Task: estimate the r2SCAN with half a core hole result for an O atom (neighbours Ga at 1.81 Å (which has 4 O), Ga at 1.88 Å (5 O), Zn at 1.97 Å (5 O)) in a-InGaZnO4 (cooling rate 270 K/ps) (defect-free quenched configuration #4, spectral broadening 1 eV, measured ZnO peak used as the energy calibration standard) (remark: not checked against measurements; a learned potential made the glass).
Answer: peak cross-section of the O K-edge absorption (1st of 4 peaks) 1.49 Mb, peak cross-section of the O K-edge absorption (2nd of 4 peaks) 0.66 Mb, peak cross-section of the O K-edge absorption (3rd of 4 peaks) 0.62 Mb and peak cross-section of the O K-edge absorption (4th of 4 peaks) 0.46 Mb

Task: estimate the DFT-r2SCAN result for a Zn atom (bonded to 4 O; 3.24 Å from the defect) at interstitial H (charge -1; as H on metal; nearest metals In at 1.9 Å, In at 1.9 Å, In at 3.1 Å, Zn at 3.1 Å and Zn at 3.2 Å) in amorphous In-Zn-O with In:Zn = 1:2 (remark: such values missed their lab check; a learned potential made the glass; usually not the lowest form at this charge).
Answer: quadrupole coupling C_Q of ⁶⁷Zn -18.9 MHz and field-gradient asymmetry η 0.81

Task: estimate the CCSD(T)//ωB97X-D3(BJ) result for the gas-phase dissociative electron attachment e⁻ + SiMeBr2 → SiBr2⁻ + CH3 (remark: not checked against measurements).
Answer: thermochemical threshold energy at 0 K 0.57 eV

Q: What does HSE06-D3//r2SCAN+rVV10 give for F2 adsorbate on a hydroxylated α-Al2O3(0001) surface with a bridging OH coverage of 15.3 per nm² (coverage 0.73 per nm², reacted: split into F (on O) and HF (with H from the surface, unbound), 1 F-F bond opened) (remark: not checked against measurements)?
A: The reactive adsorption energy from the gas (negative if exothermic) is -2.21 eV.